{"formula": "SmRu2Ge2", "sg": "I4/mmm", "xc": "DFT-PBEsol", "density of states within about 0.2 eV of the Fermi level [states/eV per atom]": 2.465, "spin polarisation near the Fermi level [%]": 75.91, "largest spin moment on one atom [μB]": 5.372}
{"formula": "(010)-oriented FeTi2Si2 surface", "sg": "C2/m", "case": "t_film = 3.7 Å", "xc": "DFT (r2SCAN)", "work function [eV]": 4.53}
{"formula": "HfZr2Ni4Ge2Si2", "sg": "Immm", "xc": "r²SCAN+rVV10", "formation energy [eV per atom]": -0.85}
{"formula": "Zr4Ir4SiGe3", "sg": "Pm", "xc": "r²SCAN+rVV10", "density of states within about 0.4 eV of the Fermi level [states/eV per atom]": 0.512, "energy of mixing from ZrIrGe and ZrIrSi in the Pnma structure [meV/atom]": -2.722}